First-principles data

* CaAl2SiS6 [Cmce]: GGA-PBEsol volume 21.9 Å³/atom